[rev-vdW-DF2] Al_1 on clean RuAl(110) (remark: the same calculation in r2SCAN+rVV10 missed its lab check on barriers): minimum activation energy for surface diffusion by hopping = 0.742 eV, E_d (hopping, second easiest direction) = 0.966 eV
[r2SCAN+rVV10] HI on clean Mo(110), molecular adsorption, coverage 0.89 nm⁻² (remark: at best metastable, as a reacted form is lower in r2SCAN+rVV10): adsorbate net charge from Bader analysis = -0.11 e, work function change upon adsorption = -0.49 eV
[rev-vdW-DF2] SiFCH3 adsorbed on Ti5Si3(0001) exposing both Si and Ti atoms (remark: the program warned about an electronic state): q_ads (Bader) = -0.90 e, adsorption-induced work function shift Δφ for a surface area of 1.44 nm² per adsorbate = -0.03 eV, highest-frequency harmonic mode of the adsorbate = 3031 cm-1
[binary-encounter-Bethe (BEB) theory on Hartree-Fock orbitals with an ωB97M-V threshold] gaseous AuCl(CO), name: carbonylchlorogold (remark: not checked against measurements; Hartree-Fock's electronic state may differ from DFT's): total electron-impact ionization cross section at 12 eV = 0.458 Å², total electron-impact ionization cross section at 15 eV = 1.58 Å², total electron-impact ionization cross section at 20 eV = 3.83 Å², total electron-impact ionization cross section at 30 eV = 7.21 Å², total electron-impact ionization cross section at 50 eV = 10.2 Å², total electron-impact ionization cross section at 70 eV = 10.9 Å²